First-principles data

Q: What does PET-OMat-S (machine-learned potential) give for Y3NiAlS7 in P63?
A: The ΔEf is -1.6 eV atom⁻¹.

Q: What does HSE06 give for Cu5Sn in R32, #155?
A: The ΔEf is 0.0 eV atom⁻¹.

Q: What does HSE06+D3(BJ) give for a 2D slab of ThNI in P4/nmm, #129 (2L)?
A: The calculated band gap Eg is 3.8 eV.

Q: What does SevenNet-l3i5 (machine-learned potential) give for a (100) slab of PtTe5 in P2/m, #10 (film 5.1 angstroms in thickness)?
A: The surface energy per unit area is 0.1 J/m2.

Task: estimate the r²SCAN result for a Pb(Sn) center (next to 2 Ge and 2 Sn) in ordered Sn0.25Ge0.75 in P-1, #2 (1/8 substitution).
Answer: substitution energy E_sub 0.4 eV

Q: What does PBEsol give for a (010) slab of HgSn3SbP in P2_1/m, #11 (film 7.9 angstroms in thickness)?
A: The DOS within ~0.2 eV of EF is 0.385 states/eV per atom.

Task: estimate the HISS result for a (11-20) slab of RuNi in P3m1, #156 (film 7.9 angstroms in thickness).
Answer: DOS within ~0.2 eV of EF 0.642 states/eV per atom

Q: What does PBEsol give for a neutral Zr(Hf) center (site 3 of 3) in ordered Hf0.75Zr0.25O2 in Pm, #6 (48-atom simulation cell, with respect to the elemental phases)?
A: The formation enthalpy is 0.1 eV.

Task: estimate the rev-vdW-DF2 result for TiCr3Te8 in R-3m, #166.
Answer: calculated band gap Eg 0.0 eV

Task: estimate the PET-MAD-S 1.6 (machine-learned potential) result for Ti2NbZn3 in P4/mmm, #123.
Answer: C44 97.59 GPa and Poisson's ratio (Voigt–Reuss–Hill average) 0.320

Q: What does HSE06 give for Li8O2Br3Cl in Amm2, #38?
A: The average nearest-neighbor distance around Cl (CN = 9) is 2.750 Å.

Q: What does HISS give for a (010) slab of SrCa5Se6 in C2/m, #12 (film 18.9 angstroms in thickness) (remark: doubtful: it includes the strain energy of another functional's geometry)?
A: The surface energy per unit area is 0.9 J/m2.

Task: estimate the HSE06 result for a (010) slab of Rb2Pd3S4 in Fddd, #70 (film 8.0 angstroms in thickness) (remark: doubtful).
Answer: work function 4.6 eV

Task: estimate the r²SCAN result for a (11-20) slab of Mg2Ti4CN in P-3m1, #164 (film 7.6 angstroms in thickness).
Answer: surface energy per unit area 2.1 J/m2

Task: estimate the PBEsol result for Bi substituting for Te in BaH2TeO2F4 in Pmn21 (1 in 4).
Answer: substitution energy E_sub 0.8 eV

Q: What does r²SCAN give for a neutral Vac(Ta) center in LaTaN2O in Pmc2_1, #26 (40-atom host supercell)?
A: The M_tot per cell is 5 μB and the maximum spin magnetic moment on a single atom is 0.954 μB.